With BEEF-vdW, we obtain for ScPtSn(110) (F-43m, no. 216) (film thickness 4.5 Å) a density of states N(E) averaged over approximately E<sub>F</sub> ± 0.2 eV of 1.346 states/eV per atom.
With mTASK, we obtain for Pd<sub>3</sub>Sn<sub>4</sub>(10-11) (R-3m, no. 166) (film thickness 11.0 Å) a density of states N(E) averaged over approximately E<sub>F</sub> ± 0.2 eV of 0.363 states/eV per atom.
Calculations on V<sub>5</sub>Ir (Cmmm, no. 65) with PBEsol yield a density of states N(E) averaged over approximately E<sub>F</sub> ± 0.2 eV of 0.772 states/eV per atom.
Calculations on TiPt8 (I4/mmm) with LDA yield a density of states N(E) averaged over approximately E<sub>F</sub> ± 0.2 eV of 0.928 states/eV per atom.
With r²SCAN+rVV10, we obtain for Zr<sub>3</sub>RhNi<sub>2</sub>Ga<sub>3</sub> (P-62m, no. 189) a density of states N(E) averaged over approximately E<sub>F</sub> ± 0.2 eV of 0.498 states/eV per atom.
Calculations on Co<sub>8</sub>Al (I4/mmm, no. 139) with PBEsol yield a density of states N(E) averaged over approximately E<sub>F</sub> ± 0.2 eV of 0.992 states/eV per atom, a spin polarization ratio near the Fermi energy of -57.96 %, a G<sub>Hill</sub> of 104.7 GPa, a Young's modulus E in the Hill approximation of 271.3 GPa, an elastic stiffness c11 of 375.8 GPa and an elastic stiffness c12 of 104.4 GPa.
With r2SCAN, we obtain for MnFe<sub>6</sub>Al<sub>5</sub>(010) (Cmmm, no. 65) (film thickness 6.0 Å) a density of states N(E) averaged over approximately E<sub>F</sub> ± 0.2 eV of 0.663 states/eV per atom, a spin polarization ratio near the Fermi energy of -23.06 % and a maximum spin magnetic moment on a single atom of 2.999 Bohr magnetons.
Calculations on TiNb<sub>2</sub>Cu (P4mm, no. 99) with PBEsol yield a density of states N(E) averaged over approximately E<sub>F</sub> ± 0.2 eV of 0.939 states/eV per atom, an average electron speed at the Fermi level of 3.392 10⁵ m/s, a G<sub>Hill</sub> of 50.87 GPa, a Young's modulus E in the Hill approximation of 137.6 GPa, an elastic stiffness c11 of 220.9 GPa and an elastic stiffness c12 of 146.9 GPa.